DFT results

formula; system; method; closest bonding distance of adsorbate N to surface Ti [Å]
NH3 on clean TiN(100); non-dissociative adsorption, θ = 0.86 nm⁻²; rev-vdW-DF2; 2.29